Calculations on Ge substituting for P in Fe2P2O7 (C2/m) (1 in 6) with vdW-DF-cx yield a net μ$_{spin}$ per cell of 25 μB and a maximum local spin moment of 3.756 μB.

With PBEsol, we obtain for a $\mathrm{Ga_{Al}}$ center in tetragonal WZnAl$_2$ (I4/mmm) (on 1 of 18 sublattice sites) a DOS near E$_F$ (about ±0.4 eV) of 0.106 states/eV per atom.

Calculations on Sn substituting for As in In2Ga2N3As (P3m1) (1 in 4) with HSEsol (remark: doubtful) yield a DOS near E$_F$ (about ±0.4 eV) of 0.099 states/eV per atom.

With BEEF-vdW, we obtain for a (10$\bar{1}$0)-oriented surface of rhombohedral ZnSnF$_6$ (R$\bar{3}$) (6.0 Å slab) a valence band maximum below the vacuum level of 9.02 eV.

With r2SCAN, we obtain for a $\mathrm{Zn_{Pd}}$ center (site 2 of 4) in tetragonal MgHf$_2$Pd$_9$ (P4/mmm) (on 1 of 18 sublattice sites) a substitution energy of 0.25 eV.

With r²SCAN0, we obtain for a neutral $\mathrm{Va_{Zr}}$ center in rhombohedral SrBi$_2$ZrO$_6$ (R3) (cell size N$_{atoms}$ = 40) a calculated widest band gap in the vicinity of the Fermi level of 3.110 eV and a calculated HOMO-LUMO gap of 3.110 eV.

Calculations on a $\mathrm{Sr_{K}}$ center in cubic K$_2$LiGaF$_6$ (Fm$\bar{3}$m) (on 1 of 6 sublattice sites) with r²SCAN+D3(BJ)-ATM yield a net μ$_{spin}$ per cell of 1 μB and a maximum local spin moment of 0.321 μB.

With LDA, we obtain for a $\mathrm{Co_{Pd}}$ center (next to 6 Au, 2 Cr and 4 Pd) in monoclinic CrPd$_3$Au$_2$ (P2/m) (on 1 of 12 sublattice sites) a DOS near E$_F$ (about ±0.4 eV) of 0.926 states/eV per atom, an electron spin polarization in an energy window around E$_F$ of -13.45 %, a net μ$_{spin}$ per cell of 1.897 μB and a maximum local spin moment of 3.084 μB.

Calculations on monoclinic ordered Sn$_{0.5}$Ge$_{0.5}$Si$_2$N$_4$ (Pm) with PBEsol yield an average distance from Ge to its 4 nearest neighbors of 1.863 angstrom and an average distance from Sn to its 4 nearest neighbors of 1.979 angstrom.

Calculations on a neutral $\mathrm{H_{i}}$ center in trigonal TlGeVCl$_6$ (P312) (relative to the pure elements, supercell of 27 atoms) with MACE-MPA-0 (machine-learned potential) yield a formation energy of 0.67 eV.

With HSE06, we obtain for a (100)-oriented surface of tetragonal Rb$_2$OsCl$_4$Br$_2$ (I4/mmm) (10.7 Å slab) a total magnetic moment per atom of 0.22 μ_B/atom.

Calculations on a 2D sheet of monoclinic NbSe$_2$Br$_2$ (C2/m) (1 monolayer) with r²SCAN+D3(BJ) yield a conduction-band effective mass of 0.94 m_0.

With HSE06, we obtain for a $\mathrm{I_{Se}}$ center (site 2 of 2) in trigonal Pb$_6$SSe$_2$Te$_3$ (P3m1) (on 1 of 8 sublattice sites) (remark: doubtful: it includes the strain energy of another functional's geometry) a substitution energy of 0.79 eV.

With r2SCAN, we obtain for monoclinic ordered In$_2$Al$_{2.5}$Ga$_{0.5}$As$_4$Bi (C2) an average distance from Al to its 4 nearest neighbors of 2.552 angstrom and an average distance from Ga to its 4 nearest neighbors of 2.600 angstrom.

Calculations on the (010) surface of AgTlS (Pnma) (6.5 Å film) with LDA (remark: doubtful: it includes the strain energy of another functional's geometry) yield a γ$_{surf}$ of 0.44 J m-2.

With r2SCAN, we obtain for a neutral $\mathrm{Va_{Al}}$ center (next to 2 Al, 2 As and 4 P) in monoclinic ordered AlP$_{0.5}$As$_{0.5}$ (C2/m) (relative to the pure elements, supercell of 32 atoms) (remark: doubtful) a formation energy of 1.77 eV.

Calculations on a neutral $\mathrm{Va_{N}}$ center (site 2 of 2) in orthorhombic Ca$_3$CrN$_3$ (Cmcm) (cell size N$_{atoms}$ = 28) with r2SCAN (remark: doubtful: differences from other cells or methods may come from unequal k-meshes, smearings or other settings) yield a maximum local spin moment of 1.889 μB.

Calculations on a $\mathrm{Ti_{Al}}$ center in trigonal Co$_2$AlSi$_2$ (P$\bar{3}$m1) (on 1 of 6 sublattice sites) with r2SCAN yield a substitution energy of 0.02 eV.

With r2SCAN, we obtain for a neutral $\mathrm{Al_{Cu}}$ center in tetragonal CrCuAl (P4/nmm) (cell size N$_{atoms}$ = 24) a DOS near E$_F$ (about ±0.4 eV) of 0.445 states/eV per atom.

With HSE06, we obtain for a neutral $\mathrm{Va_{Al}}$ center in rhombohedral Cu$_4$Al$_3$ (R$\bar{3}$) (28-atom supercell, Cu-rich conditions) (remark: doubtful: it includes the strain energy of another functional's geometry) a formation energy of 0.04 eV.

Calculations on rhombohedral Ba$_2$AuCu (R3m) with r2SCAN yield an E$_{form}$ of -0.40 eV per atom.

With LDA, we obtain for a (100)-oriented surface of tetragonal Sr$_2$MnO$_3$Cl (P4/nmm) (9.6 Å slab) a DOS near E$_F$ (about ±0.2 eV) of 0.153 states/eV per atom, an electron spin polarization in an energy window around E$_F$ of 100 % and a maximum local spin moment of 3.561 μB.

With LDA, we obtain for a sheet of VSn3SSe7 (Cm) (1 layer) a DOS near E$_F$ (about ±0.2 eV) of 0.281 states/eV per atom, an electron spin polarization in an energy window around E$_F$ of 43.91 % and a maximum local spin moment of 0.928 μB.

With r2SCAN, we obtain for the (11-20) surface of Hf2AlC MAX phase (P63/mmc) (8.1 Å film) a γ$_{surf}$ of 2.41 J m-2.

In the lab, undoped PbO2 (β, P42/mnm) shows an optical gap of 1.7 eV. With HSE06, we obtain for Nb substituting for Pb in β-PbO2 (P42/mnm) (1 in 8) a calculated widest band gap in the vicinity of the Fermi level of 0.480 eV and a calculated HOMO-LUMO gap of 0.000 eV.

With TASK, we obtain for monoclinic SrYBS$_4$ (P2$_1$/m) a calculated widest band gap in the vicinity of the Fermi level of 2.804 eV and a calculated HOMO-LUMO gap of 2.804 eV.

With HSE06, we obtain for the (110) surface of BaScAuTe3 (Cmcm) (8.3 Å film) a calculated direct band gap of 1.871 eV.

With r2SCAN, we obtain for orthorhombic BaSn$_2$Te$_3$ (Pmc2$_1$) a calculated widest band gap in the vicinity of the Fermi level of 0.746 eV and a calculated HOMO-LUMO gap of 0.746 eV.

Calculations on a neutral $\mathrm{Va_{Co}}$ center (12-fold site) in hexagonal Co$_6$ZrSi$_4$ (P$\bar{6}$m2) (relative to the pure elements, supercell of 33 atoms) with r2SCAN yield a formation energy of 1.36 eV.

Calculations on a (010)-oriented surface of orthorhombic WV$_2$IrO$_8$ (Imm2) (9.9 Å slab) with PBEsol yield a WF of 5.23 eV.

Calculations on a neutral $\mathrm{Ta_{Pt}}$ center in tetragonal TaRu$_2$Pt (P4/mmm) (cell size N$_{atoms}$ = 32) with r2SCAN yield a DOS near E$_F$ (about ±0.4 eV) of 0.711 states/eV per atom.

With DD-PBE0, we obtain for orthorhombic KSc$_2$F$_7$ (Cmmm) a calculated widest band gap in the vicinity of the Fermi level of 11.32 eV and a calculated HOMO-LUMO gap of 11.32 eV.